Simulation summary

a-In-Hf-O with an In:Hf atomic ratio of 5:1 / DFT-HSE06 (remark: a learned potential made the glass; not checked against measurements) / In character of the lowest unoccupied state: 42 % / Hf character of the lowest unoccupied state: 2 % / O character of the lowest unoccupied state: 55 %
a-In-W-O with an In:W atomic ratio of 14:1 / DFT-HSE06 (remark: a learned potential made the glass; not checked against measurements) / In character of the lowest unoccupied state: 46 % / W character of the lowest unoccupied state: 1 % / O character of the lowest unoccupied state: 53 %